First-principles data

Crystal, Symmetry, Theory, Crystallographic density D_x [g/cm^3], E_compound − E_competing phases [meV/atom], Energy of cohesion [eV/atom], Density of states at the Fermi energy [per eV per atom], experiment
W2B, Cmcm, r²SCAN, 17.12, 26, 7.61, 0.36, "W2B (tetragonal, I4/mcm): density 17.09 g/cm³ (theoretical density)"